DFT results

We ran PBEsol on Co₃Pt intermetallic (space group I4/mmm) and found that its elastic tensor component C13 is 199.4 GPa, its elastic tensor component C33 is 344.8 GPa, its elastic tensor component C44 is 157.5 GPa, its largest single-site spin moment (m_max) is 1.770 μB, its ν (Hill average) is 0.301 and its isotropic aggregate VP is 5.459 km/s.

We ran OFR2 on tin substituting for antimony (Sn_Sb) (next to 2 Au and 3 Se) in AuSb₃Se₃ (space group P2₁/m) (1-in-12 replacement) and found that its density of states within about 0.4 eV of the Fermi energy is 0.352 states/eV per atom.

We ran PBEsol on the (100) face of Sr₂InSn intermetallic (space group P2₁/m) (12.5 Å thick layer) and found that its surface energy γ is 0.71 J/m².

When the (10-10) surface of Sc2Co3Si (space group P63/mmc) (12.9 Å film) is calculated with PBEsol, the mean nearest-neighbour distance is 2.443 Å, the film thickness measured between the outermost atomic centers is 11.51 Å and the minimum nearest-neighbour distance is 2.297 Å.

When the (11-20) surface of BaIrAlO6 (space group P312) (10.1 Å film) is calculated with MACE-MPA-0+D3(BJ) (machine-learned potential), the surface energy γ is 0.90 J/m².

When GaAl3N2P2 (space group Cm) is calculated with LDA (remark: doubtful: it includes the strain energy of another functional's geometry), the E_form is -0.80 eV/atom.

When germanium substituting for aluminum (Ge_Al) (next to 6 Al, 3 Co, 4 Ir and 1 Rh) in Ir₂RhCoAl₄ intermetallic (space group R3̄m) (1-in-16 replacement) is calculated with HSE06, the density of states within about 0.4 eV of the Fermi energy is 0.238 states/eV per atom, the near-EF spin polarization is 46.74 % and the largest single-site spin moment (m_max) is 1.578 μB.

We ran PBEsol on the (110) face of inverse Heusler Fe₂CoAl (4.0 Å thick layer) and found that its density of states within about 0.2 eV of the Fermi energy is 0.986 states/eV per atom, its near-EF spin polarization is -41.52 % and its largest single-site spin moment (m_max) is 2.401 μB.